Computed values

The F-Ca pair (F<sub>O</sub>–Ca<sub>Al</sub>) in alpha-aluminum oxide (q = +1, S = 1/2, approximately C1 symmetry) was studied in DD-PBE0 on HSE06 geometries, where its integrated spin density summed over all Al sites equals -0.02 electrons, its integrated spin density summed over all Ca sites equals 0.01 electrons, its integrated spin density summed over all F sites equals 0.00 electrons and its integrated spin density summed over all O sites equals 1.00 electrons. The Ti-Ca pair (Ti<sub>Al</sub>–Ca<sub>Al</sub>) in wurtzite aluminum nitride (q = +1, S = 1/2, approximately C1 symmetry) was studied in DFT-HSE06, where its integrated spin density summed over all Al sites equals -0.01 electrons, its integrated spin density summed over all Ca sites equals 0.05 electrons, its integrated spin density summed over all N sites equals 0.96 electrons and its integrated spin density summed over all Ti sites equals 0.00 electrons.